DFT results

compound & symmetry & method & result \\
\hline
As1 Mn2 Na1 Te1 & I4$_{1}$md, #109 & r2SCAN+rVV10 & density 4.56 g/cm³; energy above competing phases 36 meV/atom; cohesive energy 3.36 eV/atom \\
Ag12 In3 Tm5 & R$\bar{3}$m, #166 & DFT (PBE) & density 9.98 g/cm³; energy above competing phases 25 meV/atom; states at Fermi level 0.49 per eV per atom \\